Within PBEsol, MgZr2CF4 (#164) is found to have a magnetization M of 0.0 μ_B/atom.

BaSrPt (#160) was studied in r2SCAN, where its magnetization M equals 0.0 μ_B/atom.